First-principles data

formula & space group & case & measured & functional & remark & result \\
\hline
GeC & P6̄m2 & point defect C_{Ge}⁰, germanium-rich, 36 atoms/cell & - & PET-OMat-S (machine-learned potential) & - & defect formation energy 1.3 eV \\
Cu₂MnGeS₄ & Pmn2₁ & - & - & DFT (LDA) & doubtful: the gap is so narrow that the bands may be inverted & electron effective mass 1.35 m₀ \\
Heusler Ni₂MnSn & Fm3̄m & (110) surface plane, film thickness 4.2 Å & - & DFT-PBEsol & - & mean nearest-neighbour distance 2.479 Å; film thickness (nucleus to nucleus) 2.628 Å; min. internuclear distance 2.437 Å \\
beta-GaAlO₃ & C2/m & (100) surface plane, film thickness 6.0 Å & - & DFT (r2SCAN) & - & ionization potential (IP) 7.5 eV \\
α-WP₂ & - & point defect Se_{P} (8-fold site), 1 out of 24 & - & optB86b-vdW & - & electronic density of states near the Fermi level (within about 0.4 eV) 0.330 states/eV per atom \\
MoS₂ & - & isolated sheet & - & DFT-PBE & - & ionization potential (IP) 5.9 eV \\
1H-CaAlSi & P-6m2 & (11-20) surface, 8.4 Å film & - & DFT (r2SCAN) & - & WF 4.2 eV \\
Sb₂S₃ & R3̄m & isolated sheet, 1L nanosheet & bulk Sb2S3 (orthorhombic): band gap 1.7 eV (0 K, approximate) & DFT (LDA) & - & theoretical E_g 0.6 eV \\
Cd2HgZn2S5 & R3m & (11-20) surface, 6.1 Å film & - & DFT-PBE & - & ionization potential (IP) 5.9 eV \\
MgSn₃O₄ & Pmm2 & - & - & SevenNet-l3i5+D3(BJ) (machine-learned potential) & - & Hill-averaged shear modulus G_H 20.41 GPa; Hill-averaged Young's modulus 51.26 GPa; ν_VRH 0.256 \\
LiNiOS & R3m & - & - & DFT-PBE & - & formation enthalpy -1.0 eV atom⁻¹ \\
C14 TaMn₂ & - & (101̄0) surface plane, film thickness 4.1 Å & - & DFT (r2SCAN) & doubtful: it includes the strain energy of another functional's geometry & surface energy 3.6 J/m2 \\